{"compound": "Rh₄ScSr₂Sb₃", "space_group": "#115", "method": "DFT-r2SCAN", "Rh–Sb nearest-neighbor distance [Å]": 2.62, "Sc–Rh nearest-neighbor distance [Å]": 2.68, "Sr–Sb nearest-neighbor distance [Å]": 3.36}
{"compound": "BiIn₂Sr", "space_group": "#123", "method": "r²SCAN+rVV10", "shortest In–In distance [Å]": 3.38, "Sr–Bi nearest-neighbor distance [Å]": 3.38}
{"compound": "Hf3Au2Al", "space_group": "Fd-3m", "method": "DFT-r2SCAN", "Au–Al nearest-neighbor distance [Å]": 2.69, "Hf–Au nearest-neighbor distance [Å]": 2.83}
{"compound": "Fe₅Si", "space_group": "#123", "method": "DFT-r2SCAN", "Fe–Si nearest-neighbor distance [Å]": 2.43, "shortest Fe–Fe distance [Å]": 2.48}
{"compound": "InCa₂Cl₅", "space_group": "#63", "method": "r²SCAN+rVV10", "Ca–Cl nearest-neighbor distance [Å]": 2.68, "In–Cl nearest-neighbor distance [Å]": 2.91}
{"compound": "Mn₂Sc₂C₃", "space_group": "#12", "method": "DFT-r2SCAN", "Mn–C nearest-neighbor distance [Å]": 1.86, "Sc–C nearest-neighbor distance [Å]": 2.24}
{"compound": "RbNa2Au3As2", "space_group": "R-3m", "method": "r²SCAN+rVV10", "Au–As nearest-neighbor distance [Å]": 2.52, "Na–As nearest-neighbor distance [Å]": 3.05, "Rb–As nearest-neighbor distance [Å]": 3.64}
{"compound": "Al₄InAu₃Y₂", "space_group": "#115", "method": "DFT-r2SCAN", "Au–Al nearest-neighbor distance [Å]": 2.43, "In–Al nearest-neighbor distance [Å]": 2.69, "Y–Al nearest-neighbor distance [Å]": 3.25}
{"compound": "AuNi₃N", "space_group": "#65", "method": "DFT-r2SCAN", "Ni–N nearest-neighbor distance [Å]": 1.87, "Ni–Au nearest-neighbor distance [Å]": 2.68}
{"compound": "La6Pd13Zn4", "space_group": "Im-3m", "method": "DFT-r2SCAN", "Pd–Zn nearest-neighbor distance [Å]": 2.66, "La–Pd nearest-neighbor distance [Å]": 2.96}
{"compound": "ZnAuHf₂", "space_group": "#123", "method": "DFT-r2SCAN", "Hf–Au nearest-neighbor distance [Å]": 2.93, "Hf–Zn nearest-neighbor distance [Å]": 2.93}
{"compound": "Al₂PdSr₂", "space_group": "#15", "method": "DFT-r2SCAN", "Pd–Al nearest-neighbor distance [Å]": 2.52, "Sr–Pd nearest-neighbor distance [Å]": 3.17}
{"compound": "MgNi15Al4", "space_group": "P4/mmm", "method": "DFT-r2SCAN", "Ni–Al nearest-neighbor distance [Å]": 2.48, "shortest Ni–Ni distance [Å]": 2.48, "Mg–Ni nearest-neighbor distance [Å]": 2.51}
{"compound": "AgKRb₂Cl₄", "space_group": "#63", "method": "r²SCAN+rVV10", "Ag–Cl nearest-neighbor distance [Å]": 2.59, "Rb–Cl nearest-neighbor distance [Å]": 3.10, "K–Cl nearest-neighbor distance [Å]": 3.24}
{"compound": "NbNaRb₂Se₄", "space_group": "#70", "method": "r²SCAN+rVV10", "Nb–Se nearest-neighbor distance [Å]": 2.41, "Na–Se nearest-neighbor distance [Å]": 2.84, "Rb–Se nearest-neighbor distance [Å]": 3.50}
{"compound": "AgCaSr₂Ba", "space_group": "#123", "method": "DFT-r2SCAN", "Ca–Ag nearest-neighbor distance [Å]": 3.04, "Sr–Ag nearest-neighbor distance [Å]": 3.15, "Ba–Sr nearest-neighbor distance [Å]": 4.38}